With r2SCAN meta-GGA, we obtain for Ca₂MgPd₃ (space group R3̄m, No. 166) a reflectance (450 nm) of 48 %, a reflectance (550 nm) of 55 %, a reflectance (633 nm) of 66 % and a reflectance (650 nm) of 69 %.

Calculations on Zr2ZnGa3 (space group R-3m) with r2SCAN meta-GGA yield a reflectance (450 nm) of 51 %, a reflectance (550 nm) of 54 %, a reflectance (633 nm) of 54 % and a reflectance (650 nm) of 53 %.

Calculations on Au₃GaSn (space group C2/m, No. 12) with r2SCAN meta-GGA yield a reflectance (450 nm) of 74 %, a reflectance (550 nm) of 75 %, a reflectance (633 nm) of 75 % and a reflectance (650 nm) of 76 %.

With r2SCAN meta-GGA, we obtain for SrIrIn (space group Pnma, No. 62) a reflectance (450 nm) of 57 %, a reflectance (550 nm) of 61 %, a reflectance (633 nm) of 58 % and a reflectance (650 nm) of 57 %.